Simulation summary

compound & case & theory & remark & log10 of the forward rate constant in s⁻¹ at 200 °C, per site at unit coverages & log10 of the forward rate constant in s⁻¹ at 300 °C, per site at unit coverages & log10 of the forward rate constant in s⁻¹ at 400 °C, per site at unit coverages \\
\hline
hydrogen-assisted abstraction RuOF$_{4}$* + H* → RuOF$_{3}$* + HF* on Ru(0001) precovered with 11.8 H per nm² & 1.02 nm² cell & harmonic transition-state theory on RPBE//rev-vdW-DF2 & the barrier may be too low, as DFT didn't follow the whole path; DFT didn't follow the whole path; may be too fast, as any rise to the separated fragments isn't counted & 6.3 & 7.7 & 8.6 \\